## chromium platinum arsenide CrPt3As2 [Ibam]
DFT (r2SCAN) results
remark: not the ground state
ρ: 13.46 g/cm^3
average nearest-neighbor distance: 2.468 angstrom
unit cell dimension a: 5.887 angstrom
lattice constant b: 12.06 angstrom
lattice parameter c: 5.473 angstrom
mean radius of the first coordination shell around the platinum site: 2.745 angstrom

## cadmium indium selenide CdIn2Se4 [P-42m]
DFT (PBEsol) results
ρ: 5.520 g/cm^3
average nearest-neighbor distance: 2.613 angstrom
unit cell dimension a: 5.782 angstrom
lattice parameter c: 5.920 angstrom
⟨d_NN⟩ (Cd site, 4-fold coordination): 2.640 angstrom
expt.: density = 5.54 g/cm³ (tetragonal pseudocubic), a = 5.823 Å (298 K, a = c)

## Zn2SSe [Cm]
DFT (r2SCAN) results
ρ: 4.753 g/cm^3
average nearest-neighbor distance: 2.372 angstrom

## vanadium oxide V2O5 [Pmma]
DFT (r2SCAN) results
ρ: 3.802 g/cm^3
average nearest-neighbor distance: 1.744 angstrom
unit cell dimension a: 7.066 angstrom
lattice constant b: 3.503 angstrom
lattice parameter c: 6.419 angstrom
mean radius of the first coordination shell around the vanadium site: 1.894 angstrom
expt.: V2O5 (Pmmn): density = 3.36 g/cm³ (293 K)